{"compound": "M-phase (P21/c) ZrO2 (-111) film with 6 layers of metal ions and vacuum on both sides", "system": "with 2 H2O taken up on each face, doped with 1 Al for Zr and 1 interstitial H per 44 Å² cell, dopants in the outermost cation layer", "method": "r²SCAN+rVV10", "remark": "this method missed its lab check", "segregation energy from the film's middle (negative if favorable) [eV per Al]": -0.926}
{"compound": "M-phase (P21/c) HfO2 (-111) film with 6 layers of metal ions and vacuum on both sides", "system": "with 2 H2O taken up on each face, doped with 1 Al for Hf and 1 interstitial H per 44 Å² cell, dopants in the second cation layer", "method": "one-shot HSE06 on r²SCAN+rVV10 orbitals and geometries", "remark": "the same calculation in r2SCAN+rVV10 missed its lab check", "segregation energy from the film's middle (negative if favorable) [eV per Al]": -0.082}